{"formula": "CdI2-type hafnium ditelluride", "case": "bromine atom occupying a tellurium lattice site (Br_Te), 1/18 substitution", "xc": "r²SCAN+D3(BJ)", "lattice parameter a [Å]": 3.960, "c [Å]": 6.772, "mean distance between the dopant and its 3 nearest neighbours [Å]": 2.842, "atomic volume change ΔΩ/Ω_0 [%]": -0.546}